Computed values

| Crystal | Symmetry | Functional | Surface energy [J/m²] |
|---|---|---|---|
| BO4V(112) slab | No. 82 | r2SCAN meta-GGA | 0.32 |